Calculations on the (11-20) Nb$_2$SC MAX phase surface (space group P6$_3$/mmc) (8.2 Å film) with DFT-PBEsol yield a γ$_{surf}$ of 2.21 J m⁻².
Calculations on the (010) surface of Ta2Nb3N5 (space group Amm2) (22.2 Å film) with PET-MAD-S 1.6 (machine-learned potential) yield a γ$_{surf}$ of 3.46 J m⁻².
Calculations on the (100) Y$_2$Si$_3$N$_4$O$_3$ melilite surface (11.4 Å film) with DFT-PBEsol yield a γ$_{surf}$ of 2.60 J m⁻².
Calculations on the (010) ordered Hf$_{0.5}$Ti$_{0.5}$Si surface (space group Pmc2$_1$) (10.3 Å film) with RPBE (remark: doubtful: it includes the strain energy of another functional's geometry) yield a γ$_{surf}$ of 2.26 J m⁻².
With DFT-PBE, we obtain for the (11-20) CuInSSe surface (space group R3m) (4.0 Å film) a γ$_{surf}$ of 0.21 J m⁻².
With DFT-PBE, we obtain for the (110) InBi surface (space group F-43m) (4.8 Å film) a γ$_{surf}$ of 0.21 J m⁻².
Calculations on the (11-20) ordered Mg$_{0.5}$Cd$_{0.5}$Se surface (space group P3m1) (6.5 Å film) with MACE-MPA-0 (machine-learned potential) yield a γ$_{surf}$ of 0.35 J m⁻².
With MACE-MPA-0 (machine-learned potential), we obtain for the (11-20) ordered Mg$_{0.5}$Zn$_{0.5}$Se surface (space group R3m) (8.2 Å film) a γ$_{surf}$ of 0.37 J m⁻².